2H-WSe2 (P63/mmc), N on Se's site next to O on Se's site, 2H polytype, at the measured lattice, charge -1, C3v symmetry, local vibrational mode: the 2nd highest of 5, 2-fold degenerate by DFT-r2SCAN → kinetic energy distribution (KED) fraction for the N atom in the defect 0.95
GaP, pair made of silicon on the gallium site and silicon on the gallium site, charge +1, C2v symmetry, local vibrational mode: the 4th highest of 6, shared by the defect's Si and Si by DFT-r2SCAN → modal KE fraction on the other defect Si 0.26, proportion of the vibrational mode's kinetic energy carried by one atom of the defect's silicon pair 0.25, kinetic energy fraction of the mode localized on the larger contributor of the 2 P neighbors at 2.29 Å from the defect Si 0.10, kinetic energy fraction of the mode localized on the smaller contributor of the 2 P neighbors at 2.29 Å from the defect Si 0.10, maximum kinetic energy distribution (KED) fraction among the 4 phosphorus atoms 2.28 Å from the defect's silicon 0.06, squared amplitude of the normalized mass-weighted eigenvector on a P atom 2.28 Å from the defect Si, 2nd largest of 4 such values 0.06